DFT results

r2SCAN+rVV10 gives 3R-AgInO2 a net moment of 0.00 μB per atom.
r2SCAN+rVV10 gives hexagonal NdRh3B2 (neodymium rhodium boride) (P6/mmm, No. 191) (remark: 4f moments left out) a net moment of 0.00 μB per atom.
r2SCAN gives tetragonal ordered AgCd0.5Zn0.5 (P4/mmm, No. 123) a net moment of 0.00 μB per atom.
r2SCAN predicts that orthorhombic Ag2SiTe2S (Cmc2_1, No. 36) has a net moment of 0.00 μB per atom.
r2SCAN gives monoclinic In5Bi2 intermetallic (C2/m, No. 12) a net moment of 0.00 μB per atom.
r2SCAN+rVV10 predicts that tetragonal InS (indium sulfide) (I4/mmm, No. 139) has a net moment of 0.00 μB per atom.
r2SCAN+rVV10 predicts that β-SbBr3 has a net moment of 0.00 μB per atom.
r2SCAN predicts that CsGaP (C2/m) has a net moment of 0.00 μB per atom.